| Crystal | Case | Theory | Remark | Core-level Al 2p3/2 binding energy (from the vacuum level of the adsorbate-free surface, calibrated to one measured line) [eV] |
|---|---|---|---|---|
| amorphous Al$_2$O$_3$ with 7.2 OH groups/nm² | surface Al atom (bonded to 5 O, and to F of the adsorbate; 3.3 Å below the adsorbate-free surface's top heavy atom) beside reacted ClF3 (split into ClFO (with O from the slab, with no bond to the surface) and 2 × F (on Al)), coverage 0.90 × 10¹⁴ cm⁻² | HSE06 ΔSCF on r²SCAN+rVV10 geometries | its lab check passed, but had no case like this; one small patch, and a learned potential made the glass; the surface is metastable, as it has a lower form; its calibration, in a metal, may not carry over; other products may be lower | 79.11 |
| NH$_2$-terminated AlN(0001) with NH$_3$ replacing NH$_2$ on one in four of the top Al atoms | surface Al atom (bonded to 3 N, and to Cl of the adsorbate; 2.0 Å below the adsorbate-free surface's top heavy atom) beside reacted SiCl4 (split into Cl3H2NSi (with NH2 from the slab, with no bond to the surface) and Cl (on Al)), coverage 1.00 × 10¹⁴ cm⁻² | PBEsol ΔSCF on r²SCAN+rVV10 geometries | its lab check passed, but had no case like this; the slab has an unscreened polarization field; the slab's own field lowers the top's lines by roughly 0.55 eV against the substrate's; its calibration, in a metal, may not carry over; other products may be lower | 77.37 |